Computed values

Crystal  Symmetry  Theory  Theoretical least direct gap [eV]  Theoretical band gap with spin-orbit coupling [eV]
monoclinic Ir2SiS3  Pc  HSE06  1.45  0.19